DFT results

Compound	System	Functional	Remark	Result
germanium at the Σ3 (112)[1-10] symmetric tilt grain boundary in fcc rhodium	area per solute atom of 0.71 nm²	DFT (r2SCAN)	only its sign was checked against measurements	Rice-Wang change in the work of separation per solute atom (negative if embrittling) (solute left where the cleavage finds it) -0.62 eV; change in the work of separation per area (solute left where the cleavage finds it) -0.14 J/m²
interfacial Ca in the Cu(111)/bcc-Ta(110) coincidence-lattice supercell	1 solute per 0.78 nm², 14:10 surface unit cell match, twist angle 10.2°, Ta strain 3.1% and -2.7%	DFT (r2SCAN)	this method missed its lab check; an idealized interface, with no sites tried inside the Ta; the conductor would break within itself first	Rice-Wang change in the work of separation per solute atom (negative if embrittling) (solute on the Cu fracture surface) -1.99 eV; change in the work of separation per area (solute on the Cu fracture surface) -0.41 J/m²
Mo at the coincidence interface of Ru(0001) with two sheets of graphene	interfacial area of 0.82 nm² per solute, 13:16 surface-cell matching, rotated 13.9°, strains of -1% and -1% applied to the graphene	rev-vdW-DF2	the same calculation in r2SCAN missed its lab check; an idealized interface, with no sites tried inside the graphene	Rice-Wang change in the work of separation per solute atom (negative if embrittling) (solute on the graphene fracture surface) 6.94 eV
B at the Cu(111)/B1-TaN(111) CSL interface (Ta termination)	one solute per 0.72 nm² of interface, lattice-matched at 13:9 surface cells with a 13.9° twist, mismatch strain of -2.3% and -2.3% taken up by TaN	DFT-PBEsol	the same calculation in r2SCAN missed its lab check; an idealized interface, with no sites tried inside the TaN; the partner has distorted; the conductor would break within itself first	Rice-Wang change in the work of separation per solute atom (negative if embrittling) (solute on the TaN fracture surface) 0.28 eV
B substituting for Si at the coincidence interface of B20 CoSi(001) with N-terminated TiN(111)	one solute atom per 1.15 nm², matched at 6:15 surface cells, rotated by 0°, TiN strained by 1.5% and -2.4%	DFT-PBEsol	the same calculation in r2SCAN missed its lab check; an idealized interface, with no sites tried inside the TiN; the interface was relaxed in a higher electronic state	Rice-Wang change in the work of separation per solute atom (negative if embrittling) (solute on the CoSi fracture surface) 0.41 eV
substitutional Ta at the Al site of the Σ5 (310)[001] symmetric tilt grain boundary in CsCl-type RhAl	area per solute atom of 0.84 nm²	DFT (r2SCAN)	not checked against measurements	Rice-Wang change in the work of separation per solute atom (negative if embrittling) (solute left where the cleavage finds it) 0.57 eV; change in the work of separation per area (solute left where the cleavage finds it) 0.11 J/m²; free-surface segregation energy from a substitutional site in bulk RhAl (negative if bound) (solute left where the cleavage finds it) -0.50 eV
H at the fcc Cu Σ9 (114)[1-10] symmetric tilt GB	area per solute atom of 1.08 nm²	RPBE	only its sign in r2SCAN was checked against measurements	Rice-Wang change in the work of separation per solute atom (negative if embrittling) (solute at its most stable site on either fracture surface) -0.56 eV
interfacial Pd in the Mo(110)/N-TiN(111) coincidence interface (N-terminated TiN)	one solute per 0.98 nm² of interface, lattice-matched at 14:13 surface cells with a 0.8° twist, mismatch strain of 0.2% and -2.7% taken up by TiN	DFT (r2SCAN)	this method missed its lab check; an idealized interface, with no sites tried inside the TiN; the fracture surfaces are metastable	Rice-Wang change in the work of separation per solute atom (negative if embrittling) (solute on the TiN fracture surface) 0.80 eV; change in the work of separation per area (solute on the TiN fracture surface) 0.13 J/m²
F in an interstitial site at the commensurate Al3Sc(111)/TaN(0001) interface, TaN in the WC-type structure with N termination	one solute per 0.87 nm² of interface, lattice-matched at 1:4 surface cells with a 0° twist, mismatch strain of -1.6% and -1.6% taken up by TaN	DFT-PBEsol	the same calculation in r2SCAN missed its lab check; an idealized interface, with no sites tried inside the TaN; the fracture surfaces are metastable; the conductor would break within itself first	Rice-Wang change in the work of separation per solute atom (negative if embrittling) (solute on the TaN fracture surface) -2.38 eV
Ni substituting for Al at the Σ3 (112)[1-10] symmetric tilt grain boundary in L12 Al3Sc	one solute atom per 1.64 nm²	DFT-PBEsol	not checked against measurements; the cut leaves faces that lie above the crystal's plain ones	Rice-Wang change in the work of separation per solute atom (negative if embrittling) (solute at its most stable site on either fracture surface) -0.23 eV
interstitial H at the metastable form of the coincidence interface of IrAl(110) with O-terminated α-quartz SiO2(0001)	one solute atom per 1.27 nm², matched at 10:6 surface cells, rotated by 0°, SiO2 strained by 1.4% and -0.6%	DFT-PBEsol	the same calculation in r2SCAN missed its lab check; an idealized interface, with no sites tried inside the SiO2; the partner has distorted; the clean interface may be only metastable; the fracture surfaces are metastable; the conductor would break within itself first; the bare oxygen-rich face may have a lower form	Rice-Wang change in the work of separation per solute atom (negative if embrittling) (solute on the IrAl fracture surface) -0.09 eV
tetragonal WSi2(110) ∥ 3C-SiC(111) (Si-terminated) coincidence interface with P on an Si site	one solute per 0.71 nm² of interface, lattice-matched at 4:9 surface cells with a 0.2° twist, mismatch strain of -1.7% and -2.5% taken up by SiC	DFT (r2SCAN)	this method missed its lab check; an idealized interface, with no sites tried inside the SiC; includes a transfer of charge that parted faces wouldn't have	Rice-Wang change in the work of separation per solute atom (negative if embrittling) (solute on the SiC fracture surface) -0.33 eV; change in the work of separation per area (solute on the SiC fracture surface) -0.07 J/m²
C at the Σ11 (113)[1-10] symmetric tilt grain boundary in fcc Ag	one solute atom per 0.70 nm²	DFT (r2SCAN)	only its sign was checked against measurements	Rice-Wang change in the work of separation per solute atom (negative if embrittling) (solute at its most stable site on either fracture surface) 0.00 eV; change in the work of separation per area (solute at its most stable site on either fracture surface) 0.00 J/m²
interfacial W in the Ir(111)/bcc-Ta(110) coincidence-lattice supercell	1 solute per 0.77 nm², 6:5 surface unit cell match, twist angle 19.5°, Ta strain 0.8% and -1.3%	DFT-PBEsol	the same calculation in r2SCAN missed its lab check; an idealized interface, with no sites tried inside the Ta; the conductor would break within itself first	Rice-Wang change in the work of separation per solute atom (negative if embrittling) (solute on the Ta fracture surface) 3.11 eV
MnP-type NiSi with Ag substituted on Si sites at the (011) twin boundary	area per solute atom of 0.66 nm²	RPBE	not checked against measurements	Rice-Wang change in the work of separation per solute atom (negative if embrittling) (solute at its most stable site on either fracture surface) -1.19 eV
Mn at the coincidence interface of Ru(0001) with N-terminated WC-type TaN(0001)	one solute atom per 1.01 nm², matched at 16:13 surface cells, rotated by 13.9°, TaN strained by 2.2% and 2.2%	RPBE	the same calculation in r2SCAN missed its lab check; an idealized interface, with no sites tried inside the TaN; the fracture surfaces are metastable	Rice-Wang change in the work of separation per solute atom (negative if embrittling) (solute on the Ru fracture surface) 0.46 eV
W substituting for Si at the coincidence interface of C54 TiSi2(001) with bcc Ta(110)	one solute atom per 1.18 nm², matched at 6:15 surface cells, rotated by 10.7°, Ta strained by 1.6% and 0.2%, with a the shortest axis and c the longest	DFT (r2SCAN)	this method missed its lab check; an idealized interface, with no sites tried inside the Ta; the conductor would break within itself first	Rice-Wang change in the work of separation per solute atom (negative if embrittling) (solute on the TiSi2 fracture surface) 0.23 eV; change in the work of separation per area (solute on the TiSi2 fracture surface) 0.03 J/m²
Mg segregant at the Ta-terminated Rh(111)/WC-type TaN(0001) coincidence interface	one solute per 1.00 nm² of interface, lattice-matched at 16:13 surface cells with a 13.9° twist, mismatch strain of 1.5% and 1.5% taken up by TaN	DFT (r2SCAN)	this method missed its lab check; an idealized interface, with no sites tried inside the TaN; the host has moments that may be an artifact; the conductor would break within itself first	Rice-Wang change in the work of separation per solute atom (negative if embrittling) (solute on the TaN fracture surface) 0.16 eV; change in the work of separation per area (solute on the TaN fracture surface) 0.03 J/m²
Y segregant at the coincidence interface between Cu(111) and β-Si3N4(0001)	one solute per 0.50 nm² of interface, lattice-matched at 9:1 surface cells with a 0° twist, mismatch strain of -0.3% and -0.3% taken up by Si3N4	DFT (r2SCAN)	this method missed its lab check; an idealized interface, with no sites tried inside the Si3N4; may not be fully relaxed; the conductor would break within itself first; the fracture surfaces are metastable; includes a transfer of charge that parted faces wouldn't have	Rice-Wang change in the work of separation per solute atom (negative if embrittling) (solute on the Si3N4 fracture surface) -1.51 eV; change in the work of separation per area (solute on the Si3N4 fracture surface) -0.49 J/m²
IrAl (CsCl prototype), Σ3 (111)[1-10] symmetric tilt grain boundary, Ta on Al site	area per solute atom of 0.62 nm²	DFT (r2SCAN)	not checked against measurements; the fracture surfaces are metastable	Rice-Wang change in the work of separation per solute atom (negative if embrittling) (solute at its most stable site on either fracture surface) 0.38 eV; change in the work of separation per area (solute at its most stable site on either fracture surface) 0.10 J/m²; free-surface segregation energy from a substitutional site in bulk IrAl (negative if bound) (solute at its most stable site on either fracture surface) -1.96 eV
Hf at the (11-21)[1-100] symmetric tilt grain boundary in hcp Ru	one solute atom per 0.84 nm²	DFT-PBEsol	only its sign in r2SCAN was checked against measurements	Rice-Wang change in the work of separation per solute atom (negative if embrittling) (solute at its most stable site on either fracture surface) -1.16 eV
Nb segregant at the Ti-terminated Ir(111)/TiN(111) coincidence interface	one solute per 1.02 nm² of interface, lattice-matched at 16:13 surface cells with a 13.9° twist, mismatch strain of 0.8% and 0.8% taken up by TiN	DFT-PBEsol	the same calculation in r2SCAN missed its lab check; an idealized interface, with no sites tried inside the TiN; the conductor would break within itself first	Rice-Wang change in the work of separation per solute atom (negative if embrittling) (solute on the TiN fracture surface) 3.76 eV
C-for-Si substitution at the coincidence interface of Ru(0001) on tetragonal MoSi2(110)	1 solute per 1.24 nm², 7:19 surface unit cell match, twist angle 4.2°, Ru strain 1.6% and 1.3%	DFT (r2SCAN)	this method missed its lab check; an idealized interface, with no sites tried inside the Ru; the conductor would break within itself first	Rice-Wang change in the work of separation per solute atom (negative if embrittling) (solute on the MoSi2 fracture surface) -0.03 eV; change in the work of separation per area (solute on the MoSi2 fracture surface) 0.00 J/m²
hydrogen at the coincidence-lattice interface of rhodium (111) with the oxygen-terminated (0001) face of α-quartz SiO2	one solute per 0.81 nm² of interface, lattice-matched at 13:4 surface cells with a 13.9° twist, mismatch strain of -1.5% and -1.5% taken up by SiO2	DFT (r2SCAN)	this method missed its lab check; an idealized interface, with no sites tried inside the SiO2; the host has moments that may be an artifact; the fracture surfaces are metastable; the bare oxygen-rich face may have a lower form	Rice-Wang change in the work of separation per solute atom (negative if embrittling) (solute on the Rh fracture surface) -0.81 eV; change in the work of separation per area (solute on the Rh fracture surface) -0.16 J/m²